Computed values

[r2SCAN] amorphous indium gallium oxide with an atomic In:Ga ratio of 1:5, O atom (neighbours Ga at 1.83 Å (which has 3 O), Ga at 1.87 Å (4 O), In at 2.22 Å (5 O); 2.12 Å from the defect) at an O vacancy holding one H (charge +1; as H on metal; the missing O was bonded to 1 In and 2 Ga; nearest metals Ga at 1.6 Å, Ga at 2.0 Å, In at 2.5 Å, Ga at 3.3 Å and Ga at 3.6 Å) (remark: not checked against measurements; a learned potential made the glass; without the cell's charged background, about 0.2 eV higher per unit of positive charge; with the core hole its sign may differ): initial-state O 1s binding-energy shift (relative to its element's mean in the defect-free film) = 0.36 eV, initial-state O 1s binding-energy shift (relative to the same atom without the defect) = 0.75 eV